{"compound": "BiGeTe3", "space_group": "P-31m, trigonal", "system": "(0001) surface", "method": "r2SCAN+rVV10", "E_surf [J m⁻²]": 0.14}
{"compound": "BaPbSr2Te4", "space_group": "Cmmm, orthorhombic", "method": "r2SCAN", "crystal density [g/cm3]": 5.54, "signed distance to the hull of all other phases (positive above) [meV atom⁻¹]": 19, "cohesion energy [eV/atom]": 3.85}
{"compound": "ThCoGe", "space_group": "Pnma", "method": "r2SCAN", "bulk modulus K [GPa]": 96}
{"compound": "GaNbSi", "space_group": "Cmcm, orthorhombic", "method": "rev-vdW-DF2", "crystal density [g/cm3]": 6.80, "signed distance to the hull of all other phases (positive above) [meV atom⁻¹]": 6, "D(E_F) [per eV per atom]": 0.24}